{"compound": "CuCd₃Cl₈", "space_group": "C2/m, no. 12", "method": "r2SCAN+rVV10", "E_hull [meV/atom]": 30, "energy of cohesion [eV/atom]": 2.79, "density ρ [g/cm3]": 4.00}
{"compound": "Mg₄Ag₅In", "space_group": "P4/mmm, no. 123", "method": "r²SCAN", "Im ε_inter at ħω = 3 eV": 5.8, "Im ε_inter at ħω = 5 eV": 2.2}
{"compound": "Hf2Fe2CoRhAl2", "space_group": "P-4m2", "method": "r²SCAN", "B0 [GPa]": 196}
{"compound": "TaVMoRu", "space_group": "P4mm, no. 99", "method": "r²SCAN", "small-sphere absorption in water over the 400–700 nm range [μm²/μm³]": 9.2, "small-sphere absorption in water over the 700–1350 nm range [μm²/μm³]": 2.4}
{"compound": "CaAuF6", "space_group": "P-1", "method": "r²SCAN", "ratio of bulk to shear moduli (K/G)": 1.97, "longitudinal wave velocity [km s⁻¹]": 3.64, "transverse sound velocity [km s⁻¹]": 2.00, "average sound velocity [km s⁻¹]": 2.23, "Debye temperature (ΘD) [K]": 275, "lower limit of lattice thermal conductivity [W/m·K]": 0.73}
{"compound": "Sc₆CoCu", "space_group": "I4/mmm, no. 139", "method": "r²SCAN", "remark": "metallic, and in good metals electrons carry most of the heat", "ratio of bulk to shear moduli (K/G)": 1.78, "longitudinal wave velocity [km s⁻¹]": 5.53, "transverse sound velocity [km s⁻¹]": 3.13, "average sound velocity [km s⁻¹]": 3.48, "Debye temperature (ΘD) [K]": 376, "lower limit of lattice thermal conductivity [W/m·K]": 0.86}
{"compound": "Nb₂V₄Mo₃", "space_group": "C2/m, no. 12", "method": "r²SCAN", "Fermi-level DOS projected onto Nb 4d orbitals (per eV per Nb atom)": 0.76, "Fermi-level DOS projected onto V 3d orbitals (per eV per V atom)": 1.20, "Fermi-level DOS projected onto Mo 4d orbitals (per eV per Mo atom)": 0.45}
{"compound": "NaRhSe2", "space_group": "P-3m1", "method": "r²SCAN", "E_hull [meV/atom]": 0.0, "energy of cohesion [eV/atom]": 3.75, "density ρ [g/cm3]": 5.77}